{"compound": "low-density a-InGaZnO4 (ρ = 5.53 g/cm³)", "system": "In atom (bonded to 5 O at 2.07 to 2.21 Å), undefected host, quenched structure no. 7", "method": "DFT (r2SCAN)", "remark": "such values missed their lab check, which had only other elements; a learned potential made the glass", "nuclear quadrupole interaction constant C_Q(¹¹⁵In) [MHz]": 410, "EFG asymmetry parameter η": 0.21}